DFT results

LDA gives a two-dimensional crystal of hafnium triselenide (HfSe3) in P21/m (2 layers) an IP of 5.4 eV.
revTPSS predicts that a (11-20) slab of lithium antimonate (LiSbO3) in R-3c (10.4 Å film) has an IP of 7.4 eV.
HSE06 gives a sheet of Mo2S3Te (remark: doubtful) an IP of 6.4 eV.
r²SCAN predicts that a (110) film of SrSiAs2 (about 10 Å thick (on the ordered crystal's own axes), with P for the outermost As) has an IP of 4.3 eV.
PBEsol predicts that the (010) surface of NaSnF2Br in P21/m (8.1 Å film) has an IP of 5.6 eV.
r²SCAN+D3(BJ)-ATM predicts that barytocalcite BaCaC2O6 (010) (10.4 Å film) has an IP of 6.3 eV.
PBEsol predicts that the (11-20) surface of In4PAsSb2 in P3m1 (6.6 Å film) has an IP of 5.0 eV.
HSE06 predicts that ThZrTiO6 (010) in Cm (3.9 Å film) has an IP of 7.7 eV.
HSE12s gives the (100) surface of Li3BrI2 in Imm2 (10.9 Å film) an IP of 7.3 eV.
PBEsol predicts that the (010) surface of TiVO4 in P21/m (9.2 Å film) has an IP of 4.7 eV.
N12 predicts that the (010) surface of ScGa2N3 in Cmc21 (8.6 Å film) has an IP of 5.2 eV.
HSE06 predicts that the (10-10) surface of KBr3 in R-3m (10.7 Å film) has an IP of 6.8 eV.